First-principles data

HSE12s gives the Al1 Co1 Ti1(001) surface [Cmcm] (d_slab = 8.0 Å) a density of states within about 0.2 eV of the Fermi energy of 0.575 states/eV per atom.
r²SCAN+SOC predicts that Y-site Zr in Pt1 Si1 Y1 [Pnma] (1/8 substitution) has a density of states within about 0.4 eV of the Fermi energy of 0.365 states/eV per atom.
PET-OMAD-S (machine-learned potential) predicts that Ba1 Ca4 Se3 Te2 [Cm] has a bulk modulus of 41 GPa.
HSE06+D3(BJ) predicts that a two-dimensional crystal of Mo2 S6 W1 [Cm] (4-layer-thick film) (remark: doubtful) has a valence band maximum below the vacuum level of 5.73 eV.